Calculated properties

1. Li2CdSn (space group Fm-3m, No. 225): PBEsol DOS near E_F (about ±0.2 eV) 0.327 states/eV per atom, mean Fermi velocity ⟨v_F⟩ 9.501 10⁵ m/s, arithmetic mean of the Voigt and Reuss shear moduli 19.95 GPa, isotropic Young's modulus in the Voigt–Reuss–Hill (VRH) scheme 51.48 GPa, elastic constant C11 48.12 GPa, elastic constant C12 37.17 GPa
2. Co2NiCu3 (space group P3m1, No. 156): MGGAC DOS near E_F (about ±0.2 eV) 0.550 states/eV per atom, degree of spin polarisation around E_F -47.19 %, maximum local spin moment 1.958 μB
3. V2Os (space group P-3m1, No. 164): OFR2 DOS near E_F (about ±0.2 eV) 0.614 states/eV per atom, mean Fermi velocity ⟨v_F⟩ 4.821 10⁵ m/s
4. Y2FeAu (space group P4/mmm), -0.75% biaxial strain in the (001) plane: LDA+SOC (remark: doubtful) DOS near E_F (about ±0.2 eV) 0.677 states/eV per atom, maximum local spin moment 0.020 μB
5. Tl2AsBi (space group I-42d, No. 122), +1.2% biaxial strain in the (110) plane: PBEsol DOS near E_F (about ±0.2 eV) 0.182 states/eV per atom, ΔE vs. the undeformed cell 1.761 meV atom⁻¹, direction-averaged in-plane stress σ_ip (positive for tension) 0.685 GPa
6. CrFe3 (space group P-6m2, No. 187): WC DOS near E_F (about ±0.2 eV) 1.344 states/eV per atom, mean Fermi velocity ⟨v_F⟩ 2.677 10⁵ m/s, energy relative to the R-3m phase -0.37 meV atom⁻¹
7. HfPd (space group P4/nmm, No. 129): v2-sregTM DOS near E_F (about ±0.2 eV) 0.812 states/eV per atom, mean Fermi velocity ⟨v_F⟩ 2.611 10⁵ m/s
8. SrAuCuGe2 (space group I-4m2): r²SCAN DOS near E_F (about ±0.2 eV) 0.302 states/eV per atom
9. CsCuF4 (space group P4/mmm, No. 123): SCAN DOS near E_F (about ±0.2 eV) 0.227 states/eV per atom
10. Ru2Ir2Co (space group R3m): PBEsol DOS near E_F (about ±0.2 eV) 1.129 states/eV per atom, degree of spin polarisation around E_F -6.46 %, maximum local spin moment 1.383 μB
11. NbV3Mo2Si2 (space group Pmm2): OFR2 DOS near E_F (about ±0.2 eV) 0.664 states/eV per atom
12. KAgCl3 (space group R-3c, No. 167), +1.6% biaxial strain in the (0001) plane, other dimensions held: OFR2 DOS near E_F (about ±0.2 eV) 0.286 states/eV per atom
13. Ta7Fe (space group I4/mmm, No. 139): HSE06 DOS near E_F (about ±0.2 eV) 0.654 states/eV per atom
14. Nb3Al2 (space group P4/mbm), at 5 GPa: PBEsol DOS near E_F (about ±0.2 eV) 0.390 states/eV per atom
15. AuCu2Hg (space group I-4m2, No. 119): WC DOS near E_F (about ±0.2 eV) 0.278 states/eV per atom, mean Fermi velocity ⟨v_F⟩ 12.25 10⁵ m/s
16. HgSbP (space group R3m, No. 160), on the lattice of HgAsP: LDA (remark: doubtful: it relaxed to a cell whose proportions differ from the given one's by over 8%) DOS near E_F (about ±0.2 eV) 0.333 states/eV per atom, mean Fermi velocity ⟨v_F⟩ 7.111 10⁵ m/s
17. 1T-palladium diselenide, +1.2% uniaxial strain along [0001]: WC DOS near E_F (about ±0.2 eV) 0.410 states/eV per atom, mean Fermi velocity ⟨v_F⟩ 4.974 10⁵ m/s
18. Zr2Ni4GaSb (space group P-3m1), -2% uniaxial strain along [1-100]: HSE06 DOS near E_F (about ±0.2 eV) 0.399 states/eV per atom, ΔE vs. the undeformed cell 3.794 meV atom⁻¹, axial stress under uniaxial loading (tensile positive) -4.228 GPa
19. In3AlP4 (space group R-3m, No. 166), -3% uniaxial strain along [0001]: HSE06 DOS near E_F (about ±0.2 eV) 0.337 states/eV per atom
20. PrFe2C2 (space group I4/mmm, No. 139): optPBE-vdW DOS near E_F (about ±0.2 eV) 2.045 states/eV per atom, maximum local spin moment 0.113 μB
21. TaNbP2 (space group P3m1): r²SCAN DOS near E_F (about ±0.2 eV) 0.536 states/eV per atom
22. CrSe2, sheet: PBEsol (remark: not the ground state) DOS near E_F (about ±0.2 eV) 0.843 states/eV per atom, degree of spin polarisation around E_F 88.06 %, maximum local spin moment 2.396 μB
23. GdAu6Si2 (space group P4/mmm, No. 123): PBEsol+SOC (remark: doubtful) DOS near E_F (about ±0.2 eV) 0.418 states/eV per atom
24. Al4NP2Sb (space group Amm2, No. 38), +1.5% shear strain between [010] and [001]: HSE06 DOS near E_F (about ±0.2 eV) 0.076 states/eV per atom